Pb3SnCaS5 in Imm2
functional: HSE06 hybrid DFT
remark: doubtful: the cell and its end members may not have kept one structure
ΔE_mix vs. Immm CaPb4S5 and Immm CaSn4S5: 3.670 meV/atom